Simulation summary

crystal & case & functional & remark & result \\
\hline
the reaction Co(Me-amd)2* → Co(Me-amd)* + Me-amd* on Co/Si-terminated CoSi(100) precovered with 2.6 N(CH3)2 per nm² & 1.56 nm² cell, Me-amd: N,N'-dimethylacetamidinate & r2SCAN+rVV10//rev-vdW-DF2 & the same calculation in rev-vdW-DF2 missed its lab check on clean surfaces' barriers; the energy of spin polarization is rev-vdW-DF2's; a lower path may have been missed; DFT didn't follow the whole path; the slab's lower magnetic state isn't used; may be bound too weakly, as this method favours another spin & activation barrier from the adsorbed reactant 0.07 eV \\
reaction Al(CH3CH(CH2)CH3)F2* → Al(CH3CH(CH2)CH3)F* + F* on Al-terminated D023-ZrAl3(110) & - & rev-vdW-DF2 & this method missed its lab check & activation barrier from the adsorbed reactant 0.46 eV; energy of the transition state relative to the gas-phase reactant -1.69 eV \\
the reaction Ti(CH3)2Cp2* → Ti(CH3)2(Cp)* + (Cp)* on Si-terminated C54-TiSi2(111) precovered with 7.7 CH3 per nm² & 1.82 nm² cell & RPBE//rev-vdW-DF2 & the surface itself rearranges; only an estimate, as no saddle converged; the reactant is unbound in this method, so this means little & activation barrier from the adsorbed reactant 3.03 eV \\
reaction Ru(cyclo[CCHCHCHCHCH])(chd)* → Ru(chd)* + cyclo[CCHCHCHCHCH]* on Al/Ru-terminated RuAl(110) & chd: 1,3-cyclohexadiene & RPBE//rev-vdW-DF2 & an adsorbate's ring lies on the surface, and has nearly left its metal & activation barrier from the adsorbed reactant 1.21 eV \\
reaction Ir(C2H4)2(acac)* → Ir(C2H4)2* + acac* on Ir(211) precovered with 1.6 acac per nm² & 1.82 nm² cell, acac: acetylacetonate & rev-vdW-DF2 & this method missed its lab check on clean surfaces' barriers; the layer has a lower arrangement that the search missed; the layer rearranges into a higher form than its reference, and a lower one may exist; the search may have missed a lower arrangement of the layer; DFT didn't follow the whole path & activation barrier from the adsorbed reactant 0.26 eV; energy of the transition state relative to the gas-phase reactant -2.06 eV; energy of the transition state less that on the clean surface, both relative to the gas 1.10 eV \\
H₂O* dissociation to OH* + H* on N(CH₃)₂/Mo(321) with 3.6 N(CH₃)₂ species/nm² & simulation cell of 1.11 nm² in the surface plane & rev-vdW-DF2 & this method missed its lab check on clean surfaces' barriers & activation barrier from the adsorbed reactant 0.30 eV; reverse activation barrier from the separately adsorbed products 2.12 eV; energy of the transition state less that on the clean surface, both relative to the gas 0.27 eV \\
CHCNH₂* → CHCNH* + H*, Al/Cu-terminated θ-CuAl₂(101) & - & r2SCAN+rVV10//rev-vdW-DF2 & the same calculation in rev-vdW-DF2 missed its lab check; the surface itself rearranges & activation barrier from the adsorbed reactant 1.39 eV; energy of the transition state relative to the gas-phase reactant -1.36 eV \\
the reaction CH3CH(CH3)OH* → CH3CH(CH2)OH* + H* on Ru(0001) precovered with 5.9 CH3 per nm² & 1.02 nm² cell & r2SCAN+rVV10//rev-vdW-DF2 & the same calculation in rev-vdW-DF2 missed its lab check on clean surfaces' barriers & activation barrier from the adsorbed reactant 0.90 eV; energy of the transition state less that on the clean surface, both relative to the gas 0.73 eV \\
the reaction CHCHCCHCHCHCO* → CHCHCCHCHCHC* + O* on Rh(100) & - & r2SCAN+rVV10//rev-vdW-DF2 & the same calculation in rev-vdW-DF2 missed its lab check & activation barrier from the adsorbed reactant 1.61 eV \\
dissociation of surface-bound cyclo[C(CH₂CH₃)CH₂CH₂CH₂CH₂] into cyclo[C(CH₂CH₃)CH₂CH₂CH₂CH]* and H* on NiAl(100) terminated by Al & - & optB88-vdW//rev-vdW-DF2 & the same calculation in rev-vdW-DF2 missed its lab check & activation barrier from the adsorbed reactant 0.98 eV \\
reaction Hf(CH3)2Cp2* → Hf(cyclo[CCHCHCHCH])(CH3)2(Cp)* + H* on Hf/N-terminated HfN(100) & - & rev-vdW-DF2 & this method missed its lab check; an adsorbed state has a lower form, perhaps behind a barrier; the saddle has no imaginary mode on a rigid slab & activation barrier from the adsorbed reactant 0.67 eV \\
Al(C₂H₅)₃* → Al(C₂H₅)₂* + C₂H₅* on the (111) face of Al₃Sc, Al/Sc-terminated, with 5.2 C₂H₅ nm⁻² preadsorbed & simulation cell of 1.16 nm² in the surface plane & rev-vdW-DF2 & this method missed its lab check on clean surfaces' barriers; the layer rearranges into a higher form than its reference, and a lower one may exist & activation barrier from the adsorbed reactant 2.02 eV; energy of the transition state relative to the gas-phase reactant 1.34 eV \\